DFT results

## cubic Sc2O3, point defect Br_O
DD-RSH-CAM results
nearest-neighbour Br–Sc distance, charge state +1: 2.40 Å
Br dopant offset from the lattice site at q = +1: 0.37 Å
nearest-neighbour Br–Sc distance, charge state 0: 2.43 Å
Br dopant offset from the lattice site at q = 0: 0.37 Å
nearest-neighbour Br–Sc distance, charge state -1: 2.42 Å
Br dopant offset from the lattice site at q = -1: 0.35 Å

## TiTaN2 (space group I41/amd), interstitial O, most stable site, O next to 2 Ti and 2 Ta and 4 N
DFT (r2SCAN) results
remark: the real crystal is probably full of vacancies, unlike this ideal one
O Bader charge: -1.20 e
V_Bader(O): 7.5 Å^3

## reaction Ni(CH2CHCH2)(Cp)* → Ni(cyclo[CCHCHCHCH])(CH2CHCH2)* + H* on Al/Ni-terminated NiAl(110) precovered with 3.0 (Cp) per nm², slab cell with a surface area of 1.64 nm²
harmonic transition-state theory on r²SCAN+rVV10//rev-vdW-DF2 results
remark: the same calculation in rev-vdW-DF2 missed its lab check on clean surfaces' barriers; may be too fast, as any rise to the separated fragments isn't counted
lg(k_fwd/s⁻¹) at 200 °C: -2.9
lg(k_fwd/s⁻¹) at 300 °C: -0.3
lg(k_fwd/s⁻¹) at 400 °C: 1.5
log10(s_r) at 300 °C, with s_r the reactive sticking coefficient without blocking by the layer: -12.7

## MgZnO2 (space group Pmc21, orthorhombic), point defect Ce_Zn, chemically ordered alloy
hybrid DFT (HSE06) results
remark: not checked against measurements
PL band width W(300 K) for electron capture by the +2 state: 0.72 eV

## O-site F dopant in low-density a-InGaZnO4 (5.53 g/cc), threefold O site in the pristine host, with Zn at 1.96 Å and In at 2.05 and 2.07 Å
HISS results
remark: a learned potential made the glass; not checked against measurements; one site in one model
Fermi level, counted upwards from the conduction band minimum, at which the ion takes two electrons and parts into a neutral O vacancy and a distant ion (charge +1): -0.04 eV

## gaseous Cu(acac)(OOH), acac: acetylacetonate
ωB97X-D3(BJ) results
net dipole moment: 4.04 D

## europium-doped o-HfO2 (Pbcn), dopant content 6.25% of cation sites, compensating oxygen-vacancy content 1.56% of oxygen sites, zero stress, one Hf30Eu2O63 special quasirandom structure (SQS)
r²SCAN+rVV10 results
remark: not checked against measurements
shortest edge length of the pseudo-cubic unit cell: 4.972 Å
pseudocubic lattice parameter b_pc, with a_pc ≤ b_pc ≤ c_pc: 5.198 Å
longest cell edge in the pseudocubic setting: 5.631 Å

## surface reaction WCl6_ad → WCl5_ad + Cl_ad on Si-terminated WSi2(112) (tetragonal phase) in the presence of 18.5 coadsorbed W per nm², slab cell with a surface area of 1.24 nm²
rev-vdW-DF2 results
remark: this method missed its lab check on clean surfaces' barriers; the layer is metastable; only an estimate, as no saddle converged
transition-state energy referenced to the vapor-phase reactant: -5.50 eV

## elementary step cyclo[CH(SiI3)CHCHCHCH]* → cyclo[CH(SiI2)CHCHCHCH]* + I* on the Co/Si-terminated CoSi2(110) surface
r²SCAN+rVV10//rev-vdW-DF2 results
remark: not checked against measurements
reaction energy with each species adsorbed separately: -1.71 eV

## amorphous Ga-Zn oxide (Ga:Zn = 1:5), O atom (bonded to 1 Ga and 2 Zn; 2.87 Å from the defect) at an O vacancy with one H 2.3 Å away (charge -1; as H on metal; the missing O was bonded to 1 Ga and 3 Zn; the metals nearest to the vacant site are Zn at 1.3 Å, Ga at 1.5 Å, Zn at 2.0 Å, Zn at 2.4 Å and Zn at 3.5 Å)
HSE06 on r²SCAN geometries results
remark: such values missed their lab check; a learned potential made the glass; metals trap two of the electrons, and in HSE06 such forms are almost never as stable as charge +1
¹⁷O QCC (C_Q): 3.35 MHz

## B on Si's site with added H near the interface of pseudomorphic Si0.75Ge0.25 on Si(001), located in Si0.75Ge0.25, interface 1 at a distance of 7.6 Å
TASK results
remark: one site in one model; one charge is only metastable; the passivant doesn't stay bonded at the defect; the same calculation in HSE06 missed its lab check
ε(0/-1) − E_VBM, Si0.75Ge0.25: 1.70 eV
ε(0/-2) − E_VBM, Si0.75Ge0.25: 1.00 eV

## a-InGaZnO (In:Ga:Zn = 3:2:1), O atom (bonded to 2 In and 1 Ga; to 3 In and 1 Ga without the defect; 2.85 Å from the defect) at an O vacancy (charge +2; the missing O was bonded to 1 In, 1 Ga and 1 Zn; nearest metals In at 2.2 Å, Ga at 2.5 Å, Zn at 2.7 Å, Zn at 2.7 Å and In at 3.5 Å)
HSE06 on r²SCAN geometries results
remark: such values missed their lab check; a learned potential made the glass
¹⁷O QCC (C_Q): 3.08 MHz

## aqueous oxidation of the Si-As bond of SiH2(OH)-AsH2 (a cluster model of arsenic-doped silicon) by H2O2 with F⁻, 3 more explicit waters, c(etchant) = 1 mol/L, etchant preassembled, oxidation in multiple steps
PBE0-D3(BJ)/SMD//B3LYP-D4 results
remark: this method missed its lab check
free energy of the pre-reaction complex with respect to the isolated reactants at 25 °C: 6.4 kJ/mol
ΔG of TS1 for Si-F bond formation at 25 °C with respect to the separate reactants: 45.0 kJ/mol
ΔG of the first intermediate (adduct) vs. separated reactants at 25 °C: 17.3 kJ/mol
G_rel(TS2) at 25 °C (Si–As bond rupture, isolated reactants = 0): 23.3 kJ/mol
ΔG of the second intermediate vs. separated reactants (bond broken, new group bound to the center, 25 °C): 15.8 kJ/mol
Gibbs energy of the third transition state relative to the separated reactants (As-O forms, O-O breaks and 2 H transfers, 25 °C): 65.5 kJ/mol

## 4H-SiC(11-20) with 11.2 HCl nm⁻² adsorbed on the initially clean surface, removal of one surface atom as SiCl3(g), 1.07 nm² slab cell
rev-vdW-DF2//r²SCAN+rVV10 results
remark: not checked against measurements; a rebuilt layer, which a real surface needn't reach; an upper bound
removal energy at the easiest site found, with any ligands taken from the surface: 3.82 eV

## a Ga dangling bond (backed by three N) near the interface of SiO2 on the polar faces of Al0.25Ga0.75N, 0.6 Å into the Al0.25Ga0.75N from interface 1, the metal face, (0001), of Al0.25Ga0.75N against SiO2, total charge 0, reaction: Ga-H → bare Ga + H on a nearby anion
DFT (r2SCAN) results
remark: one path at one site in one model; the end is hardly a minimum; the products have a lower arrangement; only H's modes are counted, with one too many at the saddle; not checked against measurements
zero-point energy contribution to the forward reaction barrier for hydrogen (¹H): -0.028 eV
ZPE correction to the forward barrier (D): -0.020 eV
ZPE correction to the reverse activation energy (H): -0.081 eV
change in reverse barrier height due to zero-point energy, D case: -0.057 eV
ZPE(final state) − ZPE(initial state), H isotope: 0.054 eV
difference in zero-point energy between products and reactants, with deuterium: 0.038 eV

## O(2×1)/Mo(110) with threefold-hollow adsorption at θ_O = 0.5, C atom (bonded to 3 F and C; one of 2 alike) of intact adsorbed hexafluoroacetylacetone (enol), θ = 0.89 nm⁻²
r²SCAN ΔSCF on r²SCAN+rVV10 geometries results
remark: not checked against measurements; at best metastable, as a reacted form is lower
core-level C 1s binding-energy shift (relative to C bonded to 3 F and C in gaseous Hhfac, a mean over 2 such atoms, after adding the adsorbate-free surface's work function): -2.15 eV
initial-state part of the C 1s shift (relative to C bonded to 3 F and C in gaseous Hhfac, a mean over 2 such atoms, after adding the adsorbate-free surface's work function): -0.05 eV
final-state (screening) part of the C 1s shift (relative to C bonded to 3 F and C in gaseous Hhfac, a mean over 2 such atoms, after adding the adsorbate-free surface's work function): -2.10 eV

## α-cristobalite SiO2(101) surface with 4.9 single silanol groups per nm², band of the antisymmetric Mo-Cl stretch of Cl bonded to Mo (the higher in wavenumber of 2 such; one mode per cell) at the reacting site before the step O-MoCl4* + AlEt3 → O-MoEtCl3* + AlEt2Cl (earlier: MoCl5 binds at O-H and loses Cl as HCl), 1.6 nm² per periodic cell
rev-vdW-DF2 results
remark: not checked against measurements
integrated IR absorption intensity per cell, polarised along the surface normal: 0.3 km/mol

## Mo3Al (space group Pm-3n, cubic), point defect Co_Mo
optB86b-vdW on r²SCAN geometries results
remark: not checked against measurements
solution energy of Co relative to bulk Co and bulk Mo: 1.01 eV

## N_O defect near the interface between amorphous Al2O3 and the amorphous InGaZnO4 beneath it, 2.6 Å into the amorphous Al2O3 from interface 2, at a site bonded to 2 Al, Fermi level at the VBM of amorphous InGaZnO4, against N2 molecules and O2 molecules
DFT (r2SCAN) results
remark: one site in one model; not converged with the cell's size; its depth differs with its charge; not checked against measurements
formation energy of the +2 charge state: 3.87 eV

## a-In-Ga-O (cation ratio In:Ga = 3:1), In atom (bonded to 5 O; 2.85 Å from the defect) at an O vacancy (charge +2; the missing O was bonded to 3 In; nearest metals In at 2.5 Å, In at 2.6 Å, In at 2.9 Å, Ga at 3.1 Å and In at 3.2 Å)
HSE06 on r²SCAN geometries results
remark: such values missed their lab check, which had only other elements; a learned potential made the glass; includes a lasting rearrangement of the glass
C_Q(¹¹⁵In): 266 MHz

## gaseous NbH2Cl3
ωB97X-D3(BJ) results
net dipole moment: 1.11 D

## monoclinic HfO2 (space group P21/c), Pd on Hf's site, charge -3, spin 1/2, about C1 symmetry, nucleus: O with 4 Hf at 2.08 to 2.32 Å, 4.56 Å from the atom with the most spin
hybrid DFT (HSE06) results
isotropic ¹⁷O HFCC: -3.56 MHz
¹⁷O anisotropic HFCC A_aniso (A∥ = A_iso + 2A_aniso): -0.82 MHz
¹⁷O quadrupole coupling constant: -0.76 MHz
quadrupole asymmetry parameter: 0.40
site spin magnetisation (Voronoi-cell integration): 0.005 electrons
p-projected spin magnetization within the atom's PAW sphere: 0.003 electrons

## perovskite BaZrO3 with 1 Na for Ba and 1 F for O in 8 formula units, lowest arrangement found, stress-free, space group Amm2
r²SCAN+rVV10 results
remark: not checked against measurements
Na effective coordination number: 9.1
maximum atomic displacement of Na relative to its ideal position: 0.35 Å
average distance from Zr to its bonded neighbors: 2.095 Å
shortest nearest-neighbour bond length at Zr sites: 1.993 Å
Zr effective coordination number: 5.9
maximum atomic displacement of Zr relative to its ideal position: 0.12 Å

## a-In-Zn-O (cation ratio In:Zn = 2:1), Zn atom (bonded to 4 O at 1.89 to 2.47 Å), defect-free, melt-quenched sample 3
HSE06 on r²SCAN geometries results
remark: such values missed their lab check; a learned potential made the glass
C_Q(⁶⁷Zn): 48.3 MHz

## RuTi (space group Pm-3m, cubic), Sc solute, chemical potentials bounded by the elemental phases or spontaneous vacancy formation, competing compounds not considered
DFT (r2SCAN) results
remark: this method missed its lab check; may not be converged with the cell's size; this route is in doubt
Ru-rich equilibrium activation enthalpy of diffusion via V_Ru, with its most stable site as the zero of energy: 10.89 eV
activation energy for Ru-vacancy-mediated diffusion at equilibrium under Ti-rich conditions, referenced to the most stable site: 5.80 eV

## a-InGaZnO (In:Ga:Zn = 1:3:2), O atom (bonded to 1 In and 2 Ga; 2.62 Å from the defect) at interstitial H (charge -1; as H on metal; nearest metals Ga at 1.6 Å, Zn at 1.8 Å, Ga at 3.1 Å, In at 3.2 Å and Ga at 3.3 Å)
HSE06 on r²SCAN geometries results
remark: such values missed their lab check; a learned potential made the glass; usually not the lowest form at this charge
¹⁷O QCC (C_Q): 4.98 MHz

## a-InGaZnO (In:Ga:Zn = 3:1:1), O atom (neighbours Ga at 1.88 Å (which has 4 O), Ga at 2.09 Å (5 O), In at 2.15 Å (5 O)), defect-free, melt-quenched sample 6
LAK ΔSCF on r²SCAN geometries results
remark: not checked against measurements; a learned potential made the glass
E_B(O 1s) − ⟨E_B(O 1s, defect-free film)⟩: -0.31 eV

## a-InGaZnO (In:Ga:Zn = 2:1:1), In atom (neighbours O at 2.17, 2.19, 2.20, 2.24 and 2.26 Å; H at 1.87 Å; nearest metal Ga at 3.15 Å; 1.87 Å from the defect) at an O vacancy with one H 2.2 Å away (charge -1; as H on metal; the missing O was bonded to 1 In and 2 Ga; the metals nearest to the vacant site are Ga at 1.0 Å, Ga at 1.8 Å, In at 2.7 Å, In at 3.0 Å and Zn at 3.4 Å)
DFT (r2SCAN) results
remark: not checked against measurements; a learned potential made the glass; metals trap two of the electrons, and in HSE06 such forms are almost never as stable as charge +1; without the cell's charged background, about 0.2 eV higher per unit of positive charge; with the core hole its sign may differ
initial-state chemical shift of the In 1s binding energy from its mean in the defect-free film: 0.10 eV
In 1s BE shift (initial state only, same atom, defective minus pristine): -0.34 eV

## W2C (space group P-31m, trigonal), vacancy-mediated Au diffusion, on the W sublattice, in a pair with one W vacancy
RPBE on r²SCAN geometries results
remark: the same calculation in r2SCAN missed its lab check
extrinsic diffusion activation energy (fixed vacancy concentration): 2.67 eV

## w-AlN, Hf_Al–Si_Al, charge 0, C1 symmetry, local vibrational mode: the only one, mostly of atoms other than the defect's Si, in a phonon gap
RPBE at r²SCAN's lattice results
remark: its lab check passed, but had no case like this
vibrational frequency in the harmonic approximation: 592 cm^-1

## surface step Ti(N(CH3)2)2(NH3)Cl2* → Ti(N(CH3)2)2(NH2)Cl2* + H* on the mixed N/Ti-terminated TiN(100) surface
optB88-vdW//rev-vdW-DF2 results
remark: the same calculation in rev-vdW-DF2 missed its lab check
forward barrier E_a,fwd, referenced to the adsorbed reactant: 1.38 eV

## scission of surface-bound Rh(PF3)2 into surface-bound Rh(PF3) and PF3 on Rh(100)
harmonic transition-state theory on r²SCAN+rVV10//rev-vdW-DF2 results
remark: the same calculation in rev-vdW-DF2 missed its lab check on barriers; a ligand is bound by another atom than usual; an earlier saddle may be higher
lg(k_fwd/s⁻¹) at 200 °C: 9.9
lg(k_fwd/s⁻¹) at 300 °C: 10.3
lg(k_fwd/s⁻¹) at 400 °C: 10.7
log10 of the reverse reaction rate per site in s⁻¹ at unit coverages and 300 °C: 9.9